Simulation summary

- bare C54-TiSi2(001), reaction [C2H3O2]* + Hf(NMe2)4 → NMe2* + [C2H3O2]Hf(NMe2)3* (Hf(NMe2)4 = tetrakis(dimethylamido)hafnium) at a full inhibitor layer of acetic acid (bound by AcOH → C2H3O2* + H*; 3.2 per nm²), less one molecule per cell,, 1.57 nm² cell: r2SCAN+rVV10 (remark: not checked against measurements; the slab has a lower form) ΔE_rxn (separated reactants → adsorbed products) -1.26 eV
- glassy Al₂SiO₅, reaction Si-O + H2O → Si-OH + H-O of one molecule with one Si-O bond, at one 1.61 Å bond picked for a low transition state, with the attacked Si bonded to 4 O, and the leaving O to 1 Si and 1 Al at an angle of 122° to the bond: r2SCAN+rVV10 (remark: this method missed its lab check on reaction energies; a learned potential made the glass; other bonds change too; the search is unsure in glasses with a metal; the attacked bond doesn't fully break) reaction energy relative to the gas-phase molecule and the pristine glass (negative = exothermic) -0.56 eV